Calculated properties

With r²SCAN+rVV10, we obtain for the 180° domain wall on the (11-20) plane in wurtzite GaN (the armchair inversion boundary, at -4% biaxial strain across the polar axis) a Ga mean bond length (domain interior) of 1.906 Å, a ⟨d(Ga)⟩ at the DW of 1.896 Å and an avg. Ga bond length, DW migration TS of 1.891 Å.